Formula & Theory & Remark & Result \\
\hline
gas-phase reaction GaH2Et → GaH + C2H6 & ωB97M(2)//PBE0-D3(BJ) & not checked against measurements & single-step enthalpy barrier at 298 K 237.5 kJ mol⁻¹ \\
gas-phase reaction MoO2HBr → MoO2 + HBr & ωB97M(2)//PBE0-D3(BJ) & not checked against measurements; the saddle lies below the separated products; the products need a change of spin & single-step enthalpy barrier at 298 K 276.1 kJ mol⁻¹ \\
gas-phase reaction Hf(NHiPr)(NMe2)3 → HfH(NMe2)3 + HN=CMe2 & r2SCAN-D4//PBE0-D3(BJ) & not checked against measurements; the saddle lies below the separated products & single-step enthalpy barrier at 298 K 142.5 kJ mol⁻¹ \\
gas-phase oxidative addition CoCp(CO) + NH3 → CoH(NH2)Cp(CO) & PBE0-D3(BJ)//ωB97X-D3(BJ) & the same calculation in ωB97M-V missed its lab check on activation energies & 298 K activation enthalpy for the triplet channel measured from the separated-reactant asymptote 130.9 kJ mol⁻¹ \\
reaction of Al(C2H5)3 with N2H4 to form Al(NH2NH)(C2H5)2 and C2H6 in the gas phase & PBE0-D3(BJ)//ωB97X-D3(BJ) & the same calculation in ωB97M-V missed its lab check on activation energies & ΔH‡ (298 K, singlet path, vs. separated reactants) -1.5 kJ mol⁻¹ \\
gas-phase reaction WCl5 + SiH4 → WHCl4 + SiH3Cl & PBE0-D3(BJ) & not checked against measurements; spin-orbit coupling is treated only roughly & single-step enthalpy barrier at 298 K from separated reactants 52.3 kJ mol⁻¹; ΔS‡ (298 K, 1 bar), one step, relative to separated reactants -140 J/(mol K) \\
gas-phase reaction SiH4 + HF → SiH3F + H2 & ωB97M-V//PBE0-D3(BJ) & not checked against measurements; the barrier from the reactants' complex may be much higher & single-step enthalpy barrier at 298 K from separated reactants 128.3 kJ mol⁻¹; G_TS − ΣG(separated reactants) at 298 K and 1 bar, one step 161 kJ mol⁻¹; G_TS − ΣG(separated reactants) at 500 K and 1 bar, one step 185 kJ mol⁻¹; G_TS − ΣG(separated reactants) at 700 K and 1 bar, one step 208 kJ mol⁻¹ \\
gas-phase reaction BMe3 + HF → BMe2F + CH4 & ωB97M(2)//PBE0-D3(BJ) & not checked against measurements; the barrier from the reactants' complex may be much higher & single-step enthalpy barrier at 298 K from separated reactants 76.5 kJ mol⁻¹ \\
gas-phase reaction AuMe3(PMe3) + NH3 → AuMe2(NH2)(PMe3) + CH4 & CCSD(T)//PBE0-D3(BJ) & not checked against measurements; the barrier from the reactants' complex may be much higher & single-step enthalpy barrier at 298 K from separated reactants 176.6 kJ mol⁻¹ \\
the gas-phase protolysis InCl3 + HCOOH → In(HCOO)Cl2 + HCl & PW6B95-D3(BJ)//ωB97X-D3(BJ) & the same calculation in ωB97M-V missed its lab check on activation energies; the saddle lies below the separated products & ΔH‡ (298 K, singlet path, vs. separated reactants) -2.3 kJ mol⁻¹ \\
gas-phase reaction of CuI with NH3 giving the oxidative-addition product CuH(NH2)I & ωB97M-V//ωB97X-D3(BJ) & this method missed its lab check on activation energies & 298 K activation enthalpy for the triplet channel measured from the separated-reactant asymptote 288.0 kJ mol⁻¹ \\
reaction of BCl3 with H2O2 to form BCl2OOH and HCl in the gas phase & r2SCAN-D4//ωB97X-D3(BJ) & the same calculation in ωB97M-V missed its lab check on activation energies & ΔH‡ (298 K, singlet path, vs. separated reactants) 30.5 kJ mol⁻¹ \\
gas-phase reaction InCl2(NEtMe) → InHCl2 + MeN=CHMe & ωB97M(2)//PBE0-D3(BJ) & not checked against measurements & single-step enthalpy barrier at 298 K 148.3 kJ mol⁻¹ \\
gas-phase reaction Ge2H6 + HF → GeH2(GeH3)F + H2 & ωB97M(2)//PBE0-D3(BJ) & not checked against measurements; the barrier from the reactants' complex may be much higher & single-step enthalpy barrier at 298 K from separated reactants 161.3 kJ mol⁻¹ \\
vapor-phase conversion of WCl5 to W(CH3CH(CH3)O)Cl4 by protonolysis with CH3CH(CH3)OH (byproduct HCl) & r2SCAN-D4//ωB97X-D3(BJ) & the same calculation in ωB97M-V missed its lab check on activation energies; strong spin-orbit coupling is left out & activation enthalpy at 298 K relative to the separated reactants on the doublet surface -29.7 kJ mol⁻¹ \\
gas-phase reaction ZnH2 + H2O → ZnH(OH) + H2 & ωB97M-V//PBE0-D3(BJ) & not checked against measurements; the barrier from the reactants' complex may be much higher & single-step enthalpy barrier at 298 K from separated reactants 70.6 kJ mol⁻¹; G_TS − ΣG(separated reactants) at 298 K and 1 bar, one step 105 kJ mol⁻¹; G_TS − ΣG(separated reactants) at 500 K and 1 bar, one step 128 kJ mol⁻¹; G_TS − ΣG(separated reactants) at 700 K and 1 bar, one step 151 kJ mol⁻¹ \\